DFT results

Task: estimate the DFT (r2SCAN) result for WTi4C4N (2 0 1) (#63).
Answer: surface energy σ 3.48 J/m²

Q: What does r2SCAN+rVV10 give for Ga6Ti4Li4K (0 0 1) (#123)?
A: The surface energy σ is 0.24 J/m².

Task: estimate the r2SCAN+rVV10 result for Mg2SeS (20-23) (#187).
Answer: surface energy σ 0.85 J/m²

Q: What does DFT (r2SCAN) give for RuWV6 (1 0 1) (#139)?
A: The surface energy σ is 3.21 J/m².

Q: What does DFT (r2SCAN) give for AlMg2LiO4 (1 1 1) (#26) (remark: may be polar)?
A: The surface energy σ is 1.61 J/m².

Task: estimate the DFT (r2SCAN) result for GaNbTi3Ge7 (1 1 2) (#25).
Answer: surface energy σ 1.24 J/m²

Q: What does r2SCAN+rVV10 give for Cd4Se3S (1 2 0) (#31)?
A: The surface energy σ is 0.46 J/m².

Q: What does DFT (r2SCAN) give for the (20-1) surface of Ta2FeOsAl2 (C2/m)?
A: The surface energy σ is 2.59 J/m².

Task: estimate the DFT (r2SCAN) result for LaLuB2O6 (0 0 1) (#2).
Answer: surface energy σ 0.74 J/m²

Q: What does DFT (r2SCAN) give for Ga7MnGd8O24 (1 0 -2) (#14)?
A: The surface energy σ is 1.34 J/m².

Task: estimate the r2SCAN+rVV10 result for Au3Cu3Cs2S4 (1 1 -1) (#8).
Answer: surface energy σ 0.31 J/m²

Q: What does r2SCAN+U+rVV10 give for the (010) surface of Sr4CuO2(O2)3 (Cc)?
A: The surface energy σ is 0.52 J/m².

Task: estimate the DFT (r2SCAN) result for the (10-10) surface of Ge2SiN4 (R-3).
Answer: surface energy σ 1.82 J/m²

Q: What does r2SCAN+rVV10 give for AlIn2Li3Te6 (1 1 0) (#122)?
A: The surface energy σ is 0.45 J/m².

Q: What does DFT (r2SCAN) give for BeAg24Ca7F48 (0 1 0) (#8)?
A: The surface energy σ is 0.39 J/m².

Task: estimate the DFT (r2SCAN) result for Fe3Si (2 2 1) (#221).
Answer: surface energy σ 2.27 J/m²

Q: What does DFT (r2SCAN) give for Ta7HfCu8O24 (1 1 1) (#3) (remark: perhaps lowered by a distortion)?
A: The surface energy σ is 0.76 J/m².

Q: What does r2SCAN+rVV10 give for anti-Ruddlesden–Popper Ca4As2O (1 0 3)?
A: The surface energy σ is 1.07 J/m².

Q: What does r2SCAN+rVV10 give for the (001) surface of VMoO5 (P4/n)?
A: The surface energy σ is 0.36 J/m².

Q: What does DFT (r2SCAN) give for WMgO4 (1 1 0) (#2)?
A: The surface energy σ is 0.43 J/m².

Q: What does DFT (r2SCAN) give for AgAc2LiO4 (1 0 2) (#4)?
A: The surface energy σ is 0.73 J/m².

Task: estimate the r2SCAN+U+rVV10 result for W2V2O11 (0 0 1) (#12).
Answer: surface energy σ 0.41 J/m²

Q: What does DFT (r2SCAN) give for CoMnSi2 (0 2 1) (#4)?
A: The surface energy σ is 1.87 J/m².

Q: What does DFT (r2SCAN) give for Ge3SiO (10-10) (#143) (remark: may be polar)?
A: The surface energy σ is 1.19 J/m².